First-principles data

With r2SCAN, we obtain for Zr_Si-V_O in alpha-quartz SiO2 [No. 154] (charge 0, atom: Si with 3 O at 1.65 to 1.66 Å, 1.5 Å from the defect) (remark: the vacancy's electrons may be shared out unevenly) a Bader charge of Si (ground state) of 1.99 e and a change in the Bader charge of Si (from the perfect crystal) of -1.24 e.